Calculations on Cs2AlH5 [P4/mmm] with AFQMC yield a cohesive energy of 2.434 eV/atom. Calculations on Ca$_{2}$BaPAs [P4mm] with AFQMC yield a cohesive energy of 3.555 eV/atom. With AFQMC, we obtain for SrBaGe$_{2}$O$_{6}$ [Fm$\bar{3}$m] a cohesive energy of 5.234 eV/atom. Calculations on InAlTe2 [Cm] with AFQMC yield a cohesive energy of 3.191 eV/atom. With AFQMC, we obtain for Sr$_{2}$SiO$_{4}$ [I4/mmm] a cohesive energy of 5.811 eV/atom. Calculations on MgLi$_{4}$N$_{2}$ [R$\bar{3}$m] with AFQMC yield a cohesive energy of 2.997 eV/atom. With AFQMC, we obtain for Na3MoO3F3 [R3] a cohesive energy of 4.627 eV/atom. Calculations on diamond cubic Si [Fd-3m] with AFQMC yield a cohesive energy of 4.748 eV/atom. When Si (Fd-3m) is measured, the cohesive energy is 4.64 eV per atom (diamond, 0 K). Calculations on MgBeC4 [Cmmm] with AFQMC yield a cohesive energy of 5.392 eV/atom. With AFQMC, we obtain for Na2HOBr [P21/m] a cohesive energy of 3.372 eV/atom. Calculations on MgTeO$_{4}$ [I$\bar{4}$] with AFQMC yield a cohesive energy of 4.042 eV/atom. Calculations on BeS [P4/nmm] with AFQMC yield a cohesive energy of 4.350 eV/atom. As measured, BeS (F-43m) has a cohesive energy of 200 kcal/mol (four-coordinate structure). Calculations on α-NaN$_{3}$ with AFQMC yield a cohesive energy of 3.944 eV/atom. With AFQMC, we obtain for CuGa2AsS2 [I-4m2] a cohesive energy of 3.693 eV/atom. Calculations on MgSiO3 [P21/m] with AFQMC yield a cohesive energy of 5.960 eV/atom. With AFQMC, we obtain for SrOF [C2/m] a cohesive energy of 4.908 eV/atom. With AFQMC, we obtain for LiH3O2 [C2/m] a cohesive energy of 3.770 eV/atom. With AFQMC, we obtain for SrC$_{2}$ [C2/m] a cohesive energy of 5.732 eV/atom. With AFQMC, we obtain for chalcopyrite BeSiP$_{2}$ a cohesive energy of 4.290 eV/atom. Calculations on Sr$_{3}$AsClBr$_{2}$ [P4/mmm] with AFQMC yield a cohesive energy of 3.906 eV/atom. Calculations on GaAl2BP4 [Pm] with AFQMC yield a cohesive energy of 4.272 eV/atom. With AFQMC, we obtain for SbSeCl [P3m1] a cohesive energy of 2.816 eV/atom. Calculations on Al$_{2}$SiS [I$\bar{4}$2d] with AFQMC yield a cohesive energy of 4.193 eV/atom. With AFQMC, we obtain for GaCsPH [P3m1] a cohesive energy of 2.854 eV/atom.